Simulation summary

BiSbTe3 in P2/m, no. 10, p-type conduction
functional: r2SCAN with spin–orbit coupling
remark: The undoped crystal's own electrons and holes change the coefficient by 10 μV/K or more up to 10¹⁹ per cm³ at 300 K, up to 10²⁰ at 600 K and up to 10²⁰ at 900 K, and the second set's often at heavier doping and lower temperature too. Those values hang on the gap, and on giving electrons and holes the same relaxation time. r2SCAN usually makes a gap too narrow. HSE06 gives these bands a gap of 0.12 eV
S (300 K, doping 1e+21 cm⁻³): 33 μV/K

diamond cubic elemental silicon in Fd-3m, no. 227, palladium substitutional, in the growth that favours it most
functional: r2SCAN with HSE06 band edges
remark: further charges may be stable
defect formation enthalpy with the Fermi energy at midgap: 2.25 eV

Sc3MnCo2 intermetallic in P4/mmm, no. 123
functional: r²SCAN
ΔEf: -0.22 eV atom⁻¹

Ca2Al2Hf2O9 (calcium aluminum hafnium oxide) in Pbcn, no. 60, hafnium antisite on the aluminum site
functional: r2SCAN with HSE06 band edges
(1+/0) CTL above the VBM: 5.71 eV
(1+/0) CTL below the CBM: 1.13 eV
(0/1-) CTL above the VBM: 5.83 eV
(0/1-) CTL below the CBM: 1.01 eV
(1-/2-) CTL above the VBM: 5.99 eV
(1-/2-) CTL below the CBM: 0.85 eV

FeNb2S4 in P-3m1
functional: r2SCAN with spin–orbit coupling
local orbital moment on Fe for spin quantisation along the c axis: 0.080 μ_B
mL(Fe) with spins along the a direction: 0.062 μ_B

CaIr4In2Ge4 (calcium iridium indium germanide) in I-42m, no. 121
functional: r²SCAN
Ir quadrupolar coupling constant CQ (absolute value): 312 MHz
position of the highest-frequency peak in the iridium NQR spectrum: 160 MHz

Mg3Te2Se in Cc, no. 9, substitutional manganese on the magnesium site, site 4a at 0.03 0.42 0.02, in the growth that favours it most
functional: r2SCAN+rVV10 with HSE06 band edges
remark: further charges may be stable
E_f(q = +2, EF = E_VBM): 0.40 eV
E_f(q = +1, EF = E_VBM): -0.10 eV
E_f(q = 0, EF = E_VBM): 0.14 eV

K2SrP2O6 in C2/m, no. 12, at 300 K
functional: r²SCAN
percent 4-phonon contribution to τ⁻¹ of heat-carrying phonons: 23
wave-like tunneling share of κL in percent: 14

Y3Mg2Ir2PdZn in Amm2, no. 38
functional: r²SCAN
Ir quadrupolar coupling constant CQ (absolute value): 355 MHz
position of the highest-frequency peak in the iridium NQR spectrum: 186 MHz

MnRu4Al3 intermetallic in P4/mmm, no. 123
functional: r2SCAN with spin–orbit coupling
magnetocrystalline anisotropy energy per unit volume: 0.077 MJ/m³
MAE: 0.051 meV per magnetic atom

Cu2AuAlSe4 (copper gold aluminum selenide) in I-42m, no. 121
functional: r²SCAN
electric field gradient Vzz at Au: 3.66 ×10²¹ V/m²
ηQ(Au): 0.00

C13H5Cl4N2S in P-1, no. 2
functional: r2SCAN+rVV10
volume: 12.9 Å^3/atom

Mg2GeO4 (110)/KNbO3 (010)
functional: r2SCAN+rVV10
interface dipole: 0.29 eV

BaSr2Pt intermetallic in Cc, no. 9
functional: r²SCAN
electric field gradient Vzz at Pt: -4.52 ×10²¹ V/m²
ηQ(Pt): 0.86

CuBSe2 in C2/m, no. 12, at 600 K
functional: r²SCAN
median phonon lifetime (heat-carrying modes, minimum-κ direction): 1.7 ps

Fr2CuF8 (francium copper fluoride) in I4/mmm, no. 139
functional: HSE06
theoretical band gap Eg: 2.28 eV

BaMgBiF (barium magnesium bismuth fluoride) in P4/nmm, no. 129, fluorine antisite on the bismuth site
functional: r2SCAN+rVV10 with HSE06 band edges
remark: further charges may be stable
(2+/1+) CTL above the VBM: 0.39 eV

Ag3Au2Zn8 in R-3m, 197Au Mössbauer spectrum
functional: r²SCAN
Mössbauer quadrupole splitting of gold: -0.98 mm/s
electric field gradient Vzz at Au: -9.29 ×10²¹ V/m²
ηQ(Au): 0.00

Cs8Br3Cl4 in C2/m, no. 12
functional: r2SCAN+rVV10
electron effective mass mn* (density of states): 0.86 m₀
effective density of states at the conduction band edge at 300 K: 2e+19 per cm³
CB1–CB2 separation within the CBM spin channel: 0.45 eV
mh: 3.0 m₀
valence-band density-of-states effective mass: 4.5 m₀
effective DOS Nv (T = 300 K): 2.4e+20 per cm³

NaPb2IO6 in P21/c
functional: r²SCAN
root-mean-square displacement of Na along one axis at 298 K: 0.108 Å
root-mean-square displacement of Pb along one axis at 298 K: 0.113 Å
root-mean-square displacement of I along one axis at 298 K: 0.074 Å
root-mean-square displacement of O along one axis at 298 K: 0.120 Å

SrAu2O4 (strontium gold oxide) in I4_1/a, no. 88, strontium interstitial
functional: HSE06
remark: further charges may be stable
(2+/0) CTL above the VBM: 1.58 eV
(2+/0) CTL below the CBM: 1.67 eV

MgTe2O5 in Pbcn, no. 60, conduction electrons
functional: HSE06 with spin–orbit coupling
maximum power factor per unit relaxation time (PF/τ) at 900 K: 25 ×10¹⁰ W/(m K² s)

GaIrCl6 in C2, 193Ir Mössbauer spectrum
functional: r2SCAN+rVV10
Mössbauer quadrupole splitting of iridium: 0.14 mm/s
electric field gradient Vzz at Ir: 0.85 ×10²¹ V/m²
ηQ(Ir): 0.52

double perovskite barium magnesium tungstate in Fm-3m, no. 225, magnesium antisite on the tungsten site, in the growth that favours it most
functional: r2SCAN with HSE06 band edges
defect formation enthalpy with the Fermi energy at midgap: 2.72 eV